Computed values

ScAsS in P4/nmm was studied in PET-OMat-S (machine-learned potential) (remark: without LO-TO splitting), where its highest optical phonon frequency at Γ equals 268 cm-1. Within PBEsol, La6Sn3O2 in I4/mmm (remark: without LO-TO splitting) is found to have a highest optical phonon frequency at Γ of 286 cm-1. Pb4CdS3Se2 in R3m was studied in SevenNet-0 (machine-learned potential) (remark: without LO-TO splitting), where its highest optical phonon frequency at Γ equals 227 cm-1. Hf4ZrC5 in I4/m was studied in PBEsol (remark: without LO-TO splitting), where its highest optical phonon frequency at Γ equals 627 cm-1.